DFT results

At the DFT (PBEsol) level, Ti in Fm-3m shows a ρ$_{calc}$ of 4.774 g/cm3, a mean NN distance of 2.866 Å, a unit cell dimension a of 4.053 Å and an average distance from the Ti site to its 12 nearest neighbors of 2.866 Å. When Ti (fcc, Fm-3m) is measured, a = 4.02 Å (film, nanostructure, nanocrystalline, initial growth stage, ion-beam sputtered). When Ti (α (hcp), P63/mmc) is measured, the density is 4.54 g/cm³ (293 K).
According to DFT (PBE), PtNiGe in Amm2 has a ρ$_{calc}$ of 12.78 g/cm3, a mean NN distance of 2.413 Å, a unit cell dimension a of 3.532 Å, a b-axis length of 11.03 Å, a lattice constant c of 6.532 Å and an average distance from the Pt site to the atoms in its nearest-neighbour shell of 2.772 Å.
According to r2SCAN meta-GGA, MgLu$_2$O$_4$ in I4/mmm has a ρ$_{calc}$ of 9.054 g/cm3, a mean NN distance of 2.003 Å, a unit cell dimension a of 3.730 Å, a lattice constant c of 11.56 Å and an average distance from the Lu site to its 9 nearest neighbors of 2.513 Å.
At the DFT (PBEsol) level, La$_2$ScAlO$_6$ in Fm$\bar{3}$m shows a ρ$_{calc}$ of 6.278 g/cm3, a mean NN distance of 2.061 Å, a unit cell dimension a of 7.784 Å and an average distance from the Sc site to its 6 nearest neighbors of 2.024 Å.